amorphous Al2O3 with 7.2 OH groups/nm², surface Al atom (bonded to 5 O, and to O of the adsorbate; 1.9 Å below the adsorbate-free surface's top heavy atom) beside intact adsorbed tBuOH, coverage 0.90 × 10¹⁴ cm⁻² by HSE06 ΔSCF on r2SCAN+rVV10 geometries (remark: one small patch, and a learned potential made the glass; the surface is metastable, as it has a lower form) → Al 2p3/2 binding energy shift relative to the substrate peak 0.80 eV
bare, unpassivated (110) NiAl, surface Al atom (bonded to 6 Ni and 3 Al, and to F of the adsorbate; 0.1 Å above the adsorbate-free surface's top heavy atom) beside reacted ClF3 (split into Cl (on Al and Ni) and 3 × F (on Al)), coverage 1.08 × 10¹⁴ cm⁻² by r2SCAN ΔSCF on r2SCAN+rVV10 geometries (remark: its lab check passed, but had no case like this; other products may be lower) → Al 2p3/2 binding energy shift relative to the substrate peak 0.47 eV, Al 2p3/2 BE shift from the substrate line (initial-state part only) 0.55 eV, final-state term of ΔEB(Al 2p3/2) relative to the substrate peak -0.08 eV
bare, unpassivated (110) RuAl, surface Al atom (bonded to 6 Ru and 3 Al, and to Cl of the adsorbate; level with the adsorbate-free surface's top heavy atom) beside reacted SiHCl3 (split into Cl2Si (on Ru), H (on Ru) and Cl (on Al and Ru)), coverage 1.00 × 10¹⁴ cm⁻² by r2SCAN ΔSCF on r2SCAN+rVV10 geometries (remark: its lab check passed, but had no case like this; other products may be lower) → Al 2p3/2 binding energy shift relative to the substrate peak 0.66 eV, Al 2p3/2 BE shift from the substrate line (initial-state part only) 0.79 eV, final-state term of ΔEB(Al 2p3/2) relative to the substrate peak -0.13 eV
bare, unpassivated (10-10) AlN, surface Al atom (bonded to 3 N, and to C of the adsorbate; 0.1 Å below the adsorbate-free surface's top heavy atom) beside the adsorbed product of the step SiMe3(NMe2) → SiMe3* + NMe2*, coverage 1.08 × 10¹⁴ cm⁻² by r2SCAN ΔSCF on r2SCAN+rVV10 geometries (remark: its lab check passed, but had no case like this; the product may have lower forms) → Al 2p3/2 binding energy shift relative to the substrate peak 0.67 eV, Al 2p3/2 BE shift from the substrate line (initial-state part only) 0.52 eV, final-state term of ΔEB(Al 2p3/2) relative to the substrate peak 0.15 eV